{"formula": "monoclinic HfO2 (P21/c)", "case": "epitaxially strained to the (101) plane of the polar phase at +2% biaxial strain, in its own lowest-energy orientation", "xc": "DFT-LDA", "remark": "not checked against measurements", "theoretical band gap E_g [eV]": 4.27}
{"formula": "gaseous GeH2(CF3)", "case": "name: dihydrido(trifluoromethyl)germanium", "xc": "ωB97M-V//ωB97X-D3(BJ)", "Ge 4p character of the vertically ionized orbital [%]": 71, "Ge 4s character of the vertically ionized orbital [%]": 10, "H 1s character of the vertically ionized orbital [%]": 7, "F 2p character of the vertically ionized orbital [%]": 4, "residual weight of the vertically ionized orbital after projecting out the occupied free-atom shells [%]": 5, "RMS radius of the orbital vacated by vertical ionization [angstrom]": 1.6}